Simulation summary

[DD-PBE0 on HSE06 geometries] wurtzite GaN (space group P63mc), vacancy of Ga next to a vacancy of N, charge +2, spin 1, about Cs symmetry: sum of Ga atomic spin populations = -0.02 electrons, sum of N atomic spin populations = 2.02 electrons
[DD-PBE0 on HSE06 geometries] β-Ga2O3, vacancy on the Ga sublattice (V_{Ga}), q = +1, S = 1, 4-coordinate Ga site, mean Ga–O distance 1.84 Å, near-C1 symmetry (remark: a lower, rearranged state exists; the state is in doubt): sum of Ga atomic spin populations = -0.02 electrons, sum of O atomic spin populations = 2.02 electrons
[HSE06] InGaZnO4 (space group P2/m), O–Ga complex (O_{i}–Ga_{Zn}), Ga and Zn arranged in rows, defect charge 0, total spin 1/2, approximate point group C1 (remark: this charge is never the stable one): sum of Ga atomic spin populations = -0.01 electrons, sum of In atomic spin populations = 0.00 electrons, sum of O atomic spin populations = 1.00 electrons, sum of Zn atomic spin populations = 0.01 electrons